First-principles data

According to r2SCAN+rVV10, CsTi3Bi5 (space group P6/mmm) has an atomic volume of 30.2 Å³ per atom.
According to DFT (r2SCAN), CoAsP (space group P21) has an atomic volume of 14.1 Å³ per atom.
According to DFT (r2SCAN), tetragonal Zr₄Si₃Sb₅ (space group No. 115) has an atomic volume of 21.3 Å³ per atom.
At the r2SCAN+U+rVV10 level, rhombohedral AgNiF₂ (space group No. 166) shows an atomic volume of 15.0 Å³ per atom.
At the DFT (r2SCAN) level, CaSc2 (space group P4/nmm) shows an atomic volume of 30.4 Å³ per atom.
According to r2SCAN+U, Ba4CoOs2O12 (space group R-3m) has an atomic volume of 13.7 Å³ per atom.
At the DFT (r2SCAN) level, tetragonal Pd₇Al₂Sn (space group No. 139) shows an atomic volume of 16.0 Å³ per atom.
According to DFT (r2SCAN), tetragonal VMo₂Cr (space group No. 123) has an atomic volume of 13.9 Å³ per atom.
According to DFT (r2SCAN), tetragonal La₄Mg₃Ni (space group No. 123) has an atomic volume of 28.9 Å³ per atom.
According to DFT (r2SCAN), orthorhombic Li₂MgSbS₄ (space group No. 74) has an atomic volume of 18.3 Å³ per atom.
At the DFT (r2SCAN) level, hexagonal Mg₁₄ZrSn (space group No. 187) shows an atomic volume of 22.4 Å³ per atom.
At the DFT (r2SCAN) level, Nb5P4 (space group I4/m) shows an atomic volume of 17.9 Å³ per atom.